Simulation summary

An ordered monolayer of the phosphonic acid C4H11O3P (R-PO(OH)2 → RPO3H* + ½ H2, R = butyl) on unmodified aluminum (111) (3.63 molecules per nm², 1 per cell) was studied in BEEF-vdW on rev-vdW-DF2 geometries (remark: not checked against measurements), where its work function of the bare surface equals 4.29 eV.
a single Mo adatom at a close-packed step on the Au(100) surface was studied in r²SCAN+rVV10 (remark: the adatom is metastable, as it's lower once it enters or rearranges the surface), where its distance to the nearest Au atom at the step's foot equals 2.74 Å, its Bader charge at the step's foot equals 0.83 e and its magnitude of the Hirshfeld spin moment at the step's foot equals 3.70 Bohr magnetons.
Within r²SCAN+rVV10, the reaction N-H* + N-Ta(NMe2)4* → (N)2Ta(NMe2)3* + HNMe2 (later ligand exchange; following N-H* + Ta(NMe2)5 → N-Ta(NMe2)4* + HNMe2; the grafted Ta is bonded to one NH of the surface) on (0001) surface of β-Si3N4 covered with NH2 (6.0 nm⁻²) and NH (6.0 nm⁻²) (1.50 nm² cell) (remark: may be largely strain) is found to have a post-reaction bond distance R(Ta-N) of the newly formed bond of 2.11 Å.
the dissociation of SiH3CH3* into SiH2CH3* and H* on the Si-terminated (112) surface of tetragonal WSi2 precovered with 14.5 Si/nm² (1.24 nm² cell) was studied in r²SCAN+rVV10//rev-vdW-DF2 (remark: the same calculation in rev-vdW-DF2 missed its lab check on clean surfaces' barriers; the surface itself rearranges; the layer rearranges into a lower form than its reference; an adsorbed state may be short-lived; the search may have missed a lower arrangement of the layer), where its energy barrier for the surface reaction from the adsorbed initial state equals 0.42 eV.
a Si vacancy near the interface of Si2N2O on Si(001) (2.3 Å into the Si from interface 1, at a site bonded to 4 Si) was studied in HISS (remark: one site in one model; a nearby site is lower; a lower state of another sort isn't counted; includes a wider rearrangement of the stack; the same calculation in HSE06 missed its lab check), where its Et − Ev (+1/0), Si equals 1.01 eV.
The Ir interstitial (Ir_i) in 4H-SiC (4H polytype, charge +2, spin 1/2, about Cs symmetry, nucleus: C with 4 Si at 1.87 to 1.98 Å and 1 Ir at 2.36 Å, 2.36 Å from the atom with the most spin) was studied in DD-PBE0 on HSE06 geometries (remark: this charge is never the stable one; sensitive to the k-mesh), where its isotropic ¹³C hyperfine coupling constant equals 43.4 MHz, its b(¹³C) (where A∥ = a + 2b) equals 10.2 MHz and its Voronoi spin population of the atom equals 0.111 electrons.
Within LAK on r²SCAN geometries, a Ga atom (bonded to 4 O; 2.96 Å from the defect) at an O vacancy with one H 2.8 Å away (charge -1; as H on metal; the missing O was bonded to 4 In; the metals nearest to the vacant site are In at 1.7 Å, In at 2.0 Å, In at 2.2 Å, In at 2.4 Å and Ga at 3.4 Å) in In-Ga-Zn oxide (amorphous, 3:2:1 metal atomic ratio) (remark: such values missed their lab check; a learned potential made the glass; it may ionize in a larger cell; metals trap two of the electrons, and in HSE06 such forms are almost never as stable as charge +1) is found to have a ⁷¹Ga C_Q of 16.7 MHz.
The ligand transfer F* + Zn(C2H5)2 → C2H5* + ZnF(C2H5), which hands C2H5 to a top Al atom (originally bonded to 2 O and 2 F) on fluorinated (0001)-oriented alpha-phase Al2O3, fluorine areal density 10.2×10¹⁴ cm⁻² (1.37 nm² cell) was studied in r²SCAN+rVV10 (remark: this method missed its lab check on barriers; a more strongly bound state lies off this path; the starting site has a lower form), where its effective barrier including desorption, defined as the largest rise from any state to a later state equals 1.25 eV.
Within DFT (PBEsol), the band of the antisymmetric Si-O stretch of O bonded to two Si (one mode per cell) at the reacting site after the step O-H* + Si(nPr)(OMe)3 → O-Si(OMe)3* + C3H8 on α-cristobalite SiO2(101) with 4.9 single silanols per nm² (1.6 nm² cell) (remark: not checked against measurements; the product may have lower forms; rough, from few k-points) is found to have a total in-plane IR intensity per cell (both components added) of 31 km/mol.
trifluoroacetylacetone (enol) adsorbed on Si(111), with one H on each top Si atom (coverage 0.87 per nm², reacted: C5H6O2F3 (with H from the surface, on Si), 1 O-H bond opened and 1 O-H bond formed) was studied in r²SCAN+rVV10 (remark: not checked against measurements; other products may be lower), where its reactive adsorption energy from the gas (negative if exothermic) equals -1.39 eV.
Ga-site Mg impurity at the Lomer edge dislocation with P core in GaP (F-43m, no. 216) (Burgers vector 1/2⟨110⟩, line along ⟨110⟩, glide plane (001), core structure: 5/7 ring, one defect per 15.4 Å of line) was studied in r2SCAN meta-GGA (remark: this method missed its lab check in Si; includes the potential of a charged line, which depends on the cell; the crystal between the cell's cores is strongly sheared), where its binding energy to the dislocation in charge state -1 (positive = attractive) equals 1.36 eV.
aqueous H2O2 oxidation of the Si–H bond in the SiGeSn model cluster Si(SiH3)(SnH3)(OH)–H (3 further explicit waters, etchant at 1 mol/L, one-step oxidation) was studied in B3LYP-D4/C-PCM (remark: this method missed its lab check; a lower path may exist), where its Gibbs free energy increase at 25 °C between the two points that define the ωB97M-V barrier equals 131.9 kJ/mol.
Within DFT (PBEsol), Nb2 cluster on Ir(111) (lowest form found, unreacted with the surface) (remark: the same calculation in r2SCAN+rVV10 missed its lab check) is found to have an energy gain per atom on clustering of isolated adatoms (positive if clustering is favourable) of -0.24 eV, a ΔE for detaching one adatom to infinite separation on the surface of -0.49 eV and a formation energy per metal atom (reference: bulk metal) of 0.16 eV.
a Si dangling bond (backed by three C) near the interface of nitrided SiO2 on the polar faces of 4H-SiC (0.7 Å into the 4H-SiC from interface 1, the Si face, (0001), of 4H-SiC against nitrided SiO2, total charge 0, reaction: Si• + H2S → Si-SH + H) was studied in LC-ωPBE (remark: one path at one site in one model; the bonds that change differ from those named; the end is hardly a minimum; not checked against measurements), where its final-state energy, EFS, with the bare neutral dangling bond and H2S in the gas phase as the energy zero equals 0.98 eV.
Within PBE0-D3(BJ)/SMD//B3LYP-D4, the wet-etch cleavage of the Si–O linkage of the Si cluster Si(SiH3)3–OH by water in aqueous medium (3 further explicit waters, in pure water, an alternative to the lowest path found, associative path) (remark: this method missed its lab check) is found to have a largest free energy barrier at 25 °C measured from the reactants or any preceding minimum of 102.0 kJ/mol.
Within HSE06 hybrid DFT, a Mo-for-Ti substitution (MoTi) in rutile (TiO2) (charge +1, spin 1/2, about Cs symmetry, nucleus: O with 1 Mo at 1.96 Å and 2 Ti at 1.97 to 2.01 Å, 1.96 Å from the atom with the most spin, mean of 2 alike) (remark: its structure isn't quite that of the measured centre) is found to have a principal component of A(¹⁷O) with the smallest absolute value of 7.54 MHz, an intermediate-magnitude principal value of the ¹⁷O hyperfine tensor of 10.5 MHz, a ¹⁷O principal hyperfine coupling constant (largest in magnitude) of -12.8 MHz and a core correction A1c to the ¹⁷O Fermi-contact hyperfine coupling of 3.13 MHz.